Simulation summary

1. rhombohedral In₂MgO₆Zn₂ (space group R3m): PBEsol hole mass (harmonic mean over directions) 1.534 m_e, shear modulus (Hill average) 46.06 GPa, Young's modulus (Hill average) 124.4 GPa, elastic constant C11 217.8 GPa, elastic constant C12 139.7 GPa